Calculated properties

formula; space group; method; field gradient Vzz (Si) [×10²¹ V/m²]; field gradient's asymmetry (Si)
LiThAlSi₂; I-4m2, no. 119; DFT (r2SCAN); 4.00; 0.80